DFT results

formula & space group & method & remark & bulk modulus K [GPa] \\
\hline
tetragonal LaRh$_{2}$PtB & P4/mmm & DFT-PBEsol & - & 187 \\
hexagonal LaZrCu$_{2}$Ga$_{2}$ & P$\bar{6}$m2 & DFT-PBEsol & - & 97 \\
rhombohedral Ba$_{4}$N$_{2}$HCl & R$\bar{3}$m & PET-MAD-S 1.6 (machine-learned potential) & - & 38 \\
orthorhombic PbZnSn$_{2}$Se$_{4}$ & Pmmm & DFT-PBEsol & - & 58 \\
tetragonal NiGa$_{2}$S$_{4}$ & I$\bar{4}$ & MACE-MPA-0 (machine-learned potential) & - & 37 \\
orthorhombic B$_{2}$NP & Pmc2$_{1}$ & GFN1-xTB (tight binding) & - & 238 \\
cubic Cs$_{3}$SO$_{4}$F & P$\bar{4}$3m & DFT-PBEsol & - & 27 \\
hexagonal LaCuSn & P6$_{3}$mc & DFT-r2SCAN & doubtful: this method may have relaxed the cell to another structure than the given one & 71 \\
hexagonal InSnSb & P6$_{3}$mc & DFT-PBEsol & - & 40 \\
orthorhombic Ba$_{4}$SeSH$_{4}$ & Cmmm & vdW-DF3-opt2 & - & 39 \\
rhombohedral ordered Sn$_{0.5}$Ge$_{0.125}$Si$_{0.375}$ & R3m & SevenNet-l3i5 (machine-learned potential) & - & 58 \\
hexagonal Zr$_{3}$Cu$_{4}$Ga$_{2}$ & P$\bar{6}$2m & PET-MAD-S 1.6 (machine-learned potential) & - & 121 \\
rhombohedral SrPbSe$_{2}$ & R$\bar{3}$m & DFT-PBEsol & - & 49 \\
CdSnCl6 & R-3 & DFT-PBEsol & - & 25 \\
LaRh2Si2P & I4/mmm & MACE-MPA-0 (machine-learned potential) & - & 101 \\
Ba2Al3GaTe8 & P-42m & HISS & - & 24 \\
cubic CoPt$_{7}$ & Fm$\bar{3}$m & EAM (force field) & - & 290 \\
LaPdBi2 & P4/nmm & SevenNet-l3i5 (machine-learned potential) & - & 54 \\
ZrRu3B & Pm-3m & DFT-PBEsol & - & 257 \\
trigonal ZnGeTe$_{2}$ & P3m1 & rev-vdW-DF2 & - & 42 \\
orthorhombic ScNiAl$_{2}$ & Cmcm & PET-OMAD-S (machine-learned potential) & - & 103 \\
monoclinic BaSr$_{3}$Ag$_{4}$Se$_{6}$ & Cm & SevenNet-0 (machine-learned potential) & - & 39 \\
trigonal GaB$_{5}$P$_{6}$ & P31m & PET-MAD-S 1.6 (machine-learned potential) & - & 152 \\
monoclinic PbSn$_{2}$HgTe$_{4}$ & P2/m & PET-OMat-S (machine-learned potential) & - & 39 \\
Ga2Al2N3Sb & C2 & PET-OMAD-S (machine-learned potential) & - & 128 \\
Ta2Co3Cu & R-3m & DFT-PBEsol & - & 258 \\
orthorhombic TiSi$_{3}$C$_{4}$ & Amm2 & PET-OMat-S (machine-learned potential) & - & 187 \\
SnAs & P63/mmc & PET-OMAD-S (machine-learned potential) & - & 66 \\
tetragonal Sc$_{3}$SiN & P4/mbm & DFT-PBEsol & - & 126 \\
tetragonal Al$_{3}$Au$_{2}$Zn & P4/mmm & DFT-PBEsol & - & 109 \\
La3Sn & Pm-3m & DFT-PBEsol & - & 49 \\
tetragonal Ta$_{2}$CrFe & P4/mmm & DFT-PBEsol & - & 244 \\